Calculated properties

Crystal & Symmetry & Case & Method & Remark & Result & experiment \\
\hline
Ga_Cu defect 2.1 Å below the Cu(111) surface & - & - & RPBE on rescaled rev-vdW-DF2 geometries & the same calculation in rev-vdW-DF2 missed its lab check on pure metals & substitutional incorporation energy (Ga source: gaseous GaH3 minus 3/2 H2, Cu sink: crystalline Cu) -1.45 eV; segregation energy relative to the equivalent site 4.1 Å below the surface (negative if this site is favored) 0.06 eV & - \\
hydrogenated amorphous silicon, with 10% H (modelled as H12Si108) & - & reaction Si-Si + H2O → Si-OH + H-Si of one molecule with one Si-Si bond, at one 2.35 Å bond picked as typical, with the attacked Si bonded to 4 Si, and the leaving Si to 4 Si at angles of 98°, 100° and 102° to the bond & PBE0-D3(BJ) on r2SCAN+rVV10 geometries & the same calculation in r2SCAN+rVV10 missed its lab check on reaction energies; a learned potential made the glass; some cells of the glass have a lower form & reaction energy ΔE referenced to the isolated molecule and the bare glass, negative if favorable 0.68 eV & - \\
diamond cubic Si & Fd-3m & Rh on Si's site, charge +1, no free-carrier scattering, 1e20 defects/cm³ & HSE06 (partly with r2SCAN force constants) + T-matrix and Boltzmann transport & the same calculation in r2SCAN missed its lab check on dopants that give free carriers; from a small supercell, whose images affect the defect strongly & lattice thermal conductivity at room temperature with defect scattering from the mass difference only 87.6 W/m·K; lattice thermal conductivity κ_L at room temperature including only the force-constant perturbation of the defect 125 W/m·K & - \\
tetragonal (P42/nmc) ZrO2 with Y on 6.25% of the cation sites and compensating vacancies on 1.56% of the O sites & - & clamped to the polar phase's (001) plane at 0% biaxial strain, in its own lowest orientation, one quasi-random Zr30Y2O63 cell & r2SCAN+rVV10 & - & calculated density 5.964 g/cm^3; effective frequency of the polar phonons 211 cm-1 & - \\
a-Ta2O5 slab with 4.7 surface OH per nm² & - & reaction O-H* + Hf(NO3)4 → O-Hf(NO3)3* + HNO3, 1.27 nm² cell, gas at 10 Pa & transition-state theory on rev-vdW-DF2//r2SCAN+rVV10 & this method missed its lab check on sticking probabilities; one patch of a glass that a learned potential made; the saddle may be that of another motion; the slab has a lower form & log10 of the net turnover frequency in s⁻¹ at 150 °C, neglecting competing reactions -0.9; log10 of the net turnover frequency in s⁻¹ at 250 °C, neglecting competing reactions 1.9; log10 of the net turnover frequency in s⁻¹ at 350 °C, neglecting competing reactions 2.8; log10 of the net turnover frequency in s⁻¹ at 450 °C, neglecting competing reactions 2.2 & - \\
Mo(110)-(2×1)-O (0.5 ML, threefold hollow sites) & - & reaction SiMe3(NMe2) → C5H14NSi* + H* (by C-H scission, on the surface's metal atoms; SiMe3(NMe2) = (dimethylamino)trimethylsilane), 1.12 nm² cell & optB88-vdW//r2SCAN+rVV10 & not checked against measurements & ΔE_r for forming the adsorbed products from the non-interacting reactants, with the surface annealed -0.61 eV & - \\
zinc-blende GaP & - & O_P & DD-RSH-CAM & this method missed its lab check & (+1/0) level relative to the valence band maximum 1.42 eV; donor ionization energy (+1/0) 0.89 eV; acceptor ionization energy (0/-1) 1.66 eV; (0/-1) level's depth below the conduction band minimum 0.65 eV & GaP (F-43m): defect level above the valence band = 1.453 eV (for O, donor, first electron, P site, optical threshold from valence band to 1S(A1), optical absorption threshold), defect level below the conduction band = 0.896 eV (for O, deep donor) \\
melt-quenched amorphous InGaZnO4 (quench rate 3 K/ps) & - & O atom (bonded to 1 In and 2 Ga at 1.85 to 2.10 Å), defect-free, quenched sample 5 & r2SCAN & such values missed their lab check; a learned potential made the glass & ¹⁷O QCC (C_Q) 3.13 MHz; electric field gradient asymmetry parameter 0.36 & - \\
HCOOH adsorbate on a bare germanium (100) substrate, p(2×2) buckled-dimer surface & - & coverage 0.78 per nm², intact & ωB97M-V//r2SCAN+rVV10 & the same calculation in r2SCAN+rVV10 missed its lab check & adsorption energy, negative when adsorption is favourable -0.91 eV & - \\
Si2N2O & Cmc21 & vacancy of Si, charge +1, spin 1/2, about C1 symmetry & r2SCAN on HSE06 geometries & the state is in doubt & net unpaired spin on all nitrogen atoms combined 0.26 electrons; net unpaired spin on all oxygen atoms combined 0.76 electrons; net unpaired spin on all silicon atoms combined -0.02 electrons & - \\
gas-phase dissociative electron attachment e⁻ + AsH(tBu) → AsH⁻ + tBu & - & - & CCSD(T)//ωB97X-D3(BJ) & not checked against measurements & thermodynamic threshold energy at 0 K 1.19 eV & - \\
gaseous CH3NHCCH & - & 10 Pa in 100 Pa of N2 & unimolecular rate theory on PBE0-D3(BJ) & the same calculation in ωB97M-V missed its lab check on main-group rates; faster routes may be missing & upper-limit log10 k_tot (k_tot in s⁻¹), single-step unimolecular dissociation, all channels, 100 °C -19.6; upper-limit log10 k_tot (k_tot in s⁻¹), single-step unimolecular dissociation, all channels, 200 °C -11.9; upper-limit log10 k_tot (k_tot in s⁻¹), single-step unimolecular dissociation, all channels, 300 °C -7.1; upper-limit log10 k_tot (k_tot in s⁻¹), single-step unimolecular dissociation, all channels, 400 °C -3.9; temperature for an upper-limit total one-step unimolecular decomposition rate of 0.01 s⁻¹ 480 °C & - \\
beta-Ga2O3 & - & C_O, on the O site with 3 Ga neighbours at a mean 1.91 Å, net spin 0 μB at charge +4 and 1 μB at charge +3, in a metastable form at charge +4 & HSE06 & it has rearranged away from the named sites; one charge is never the lowest (negative U); an unsure charge correction; the host also self-traps holes; such barriers missed their lab check, and real ones can be far lower & classical barrier for hole capture at charge state +3 (configuration-coordinate diagram) 0.08 eV; activation barrier for capture of a hole at charge +3, Marcus model 0.09 eV & - \\
short-circuited W(110)/Hf0.5Zr0.5O2(001)/W(110) capacitor with a polar Pca2_1 film & - & 8 cation planes thick, ordered alloy, bcc W strained to fit the film, abrupt single-domain model, polarization counted from cubic fluorite, with La in place of all the outermost cations and 1/2 O removed for each outermost cation at its top interface, polarized toward the top interface & LDA on r2SCAN+rVV10 geometries & not checked against measurements & internal electric field along the film normal (positive along the polarization) 0.3 MV/cm & - \\
a-SiO2 slab with 4.1 surface OH per nm² & - & reaction Ru(C6H6)(chd) → Ru(C6H6)* + chd (with further changes of bonds; Ru(C6H6)(chd) = (benzene)(1,3-cyclohexadiene)ruthenium), 1.45 nm² cell & rev-vdW-DF2//r2SCAN+rVV10 & r2SCAN+rVV10 missed its lab check on barriers; a lower path may exist; one patch of a glass that a learned potential made; other bonds change too; the products lie above the transition state; the slab has a lower form & reaction barrier from the adsorbed state 1.69 eV; transition-state level, with the zero of energy at the separated reactants 0.73 eV & - \\
amorphous In-Zn mixed oxide with a molar In-to-Zn ratio of 1:3 & - & Zn atom (bonded to 4 O at 1.89 to 2.11 Å), defect-free, quenched sample 2 & r2SCAN & such values missed their lab check; a learned potential made the glass & ⁶⁷Zn quadrupolar coupling constant C_Q 27.6 MHz; electric field gradient asymmetry parameter 0.85 & - \\
a-TiO2 slab with 4.1 surface OH per nm² & - & bis(2,4-dimethylpentadienyl)ruthenium adsorbed, 1.46 nm² cell, gas at 10 Pa & transition-state theory on HSE06-D3(BJ)//r2SCAN+rVV10 & not checked against measurements; one patch of a glass that a learned potential made & log10 θ_eq of the intact molecule at 250 °C, neglecting reactions -0.3 & - \\
gaseous AlMe & - & name: methylaluminium & B2GP-PLYP-D3(BJ)//ωB97X-D3(BJ) & - & ionisation energy (vertical) 7.71 eV; adiabatic ionisation energy 7.67 eV & - \\
polar orthorhombic (Pca21) HfO2 with Ni on 3.12% of the cation sites and compensating vacancies on 1.56% of the O sites & - & stress-free, one quasi-random Hf31NiO63 cell, uniform polarization reversal through the tetragonal structure & LDA & the same calculation in r2SCAN+rVV10 missed its lab check; the tetragonal structure is distorted; real films switch at far lower fields & E_c,int from the path's maximum slope, forward direction 25.6 MV/cm; backward-switching intrinsic E_c, from the steepest gradient of the energy–polarization path 13.2 MV/cm & - \\
product complex of the gas-phase silylation Mo((CH3)3CN)2(N(CH3)2)2 + SiH4 → Mo((CH3)3CN)2(N(CH3)2)(SiH3) + HN(CH3)2 & - & singlet & ωB97X-D3(BJ) & - & distance between the Mo and N atoms whose bond is broken in the reaction 2.39 angstrom; molybdenum-nitrogen bond order from Mayer analysis for the bond that the reaction breaks 0.34; distance between the H and Si atoms whose bond is broken in the reaction 2.78 angstrom; hydrogen-silicon bond order from Mayer analysis for the bond that the reaction breaks 0.00; distance between the Mo and Si atoms that become bonded in the reaction 2.54 angstrom; Mo-Si Mayer bond order (bond formed by the reaction) 0.90 & - \\
amorphous Si28B6P4O75 (BPSG, 3 B : 2 P : 14 Si) & - & one NO molecule, at one cell's lowest site, centred 3.1 Å from the nearest atom of the undisturbed glass, closest contact N to O 2.92 Å & rev-vdW-DF2 on r2SCAN+rVV10 geometries & not checked against measurements; the glass is a bond-switching model; the search can miss sites where the gas takes an electron or reacts & incorporation energy E_inc (free-gas reference, negative means bound) -0.34 eV & - \\
tungstenite (WS2) & P6_3/mmc & Ar_i & DD-RSH-CAM & a lower state may be missing; this method missed its lab check & single stable charge state of the dopant 0.00 e & - \\
the gas-phase reaction SeMe(SiMe3) → SeMe + SiMe3 & - & - & ωB97M-V//PBE0-D3(BJ) & - & BDE_298 330.8 kJ mol⁻¹; reaction free energy at 298 K and 1 bar 283 kJ mol⁻¹; reaction free energy at 500 K and 1 bar 249 kJ mol⁻¹; reaction free energy at 700 K and 1 bar 216 kJ mol⁻¹ & - \\
WCl5 adsorption complex on clean Rh(111) & - & coverage 1.01 per nm², intact & r2SCAN+rVV10 & the clean slab may have lower forms; at best metastable, as a reacted form is lower in r2SCAN+rVV10 & shortest bond from adsorbate W to surface Rh 2.44 angstrom; shortest bond from adsorbate Cl to surface Rh 2.37 angstrom; largest change in tungsten-chlorine bond length on adsorption 0.312 angstrom & - \\